DFT results

crystal & space group & case & functional & result \\
\hline
C3GeSn4 & Amm2, no. 38 & - & PBEsol & atomic volume 18.7 Å3/atom \\
Te2Ti & - & two-dimensional crystal & PBE & average nearest-neighbor distance 2.778 Å; separation of the outermost nuclei along the surface normal 3.494 Å; a-axis lattice constant 3.741 Å; average distance from the Ti site to its 6 nearest neighbors 2.778 Å \\
AlGa5Se6 & - & two-dimensional crystal, -0.75% biaxial strain in its plane & PBE & average nearest-neighbor distance 2.471 Å; separation of the outermost nuclei along the surface normal 4.874 Å; smallest first-neighbour distance of gallium 2.479 Å; maximum first-shell Ga–neighbour separation r_max 2.519 Å \\
Ag3Cu3Sn2 & Pmm2, no. 25 & - & r2SCAN+rVV10 & electronic density of states near the Fermi level (within about 0.2 eV) 0.256 states/eV per atom \\